First-principles data

| Formula | Symmetry | Theory | Remark | Energy relative to the composition-weighted average of SiO$_{2}$ and SiSe$_{2}$ in their I$\bar{4}$2d forms [meV atom⁻¹] |
|---|---|---|---|---|
| Si2SeO3 | C2 | r2SCAN | doubtful: the cell and its end members may not have kept one structure | 89.77 |